r2SCAN gives Mg4NiRhPd2Sb4 [#23] a DOS near EF (about ±0.4 eV) of 0.480 states/eV per atom. r2SCAN predicts that Ge6Si5C5 [Cm] (at 6 GPa) has a DOS near EF (about ±0.4 eV) of 0.199 states/eV per atom.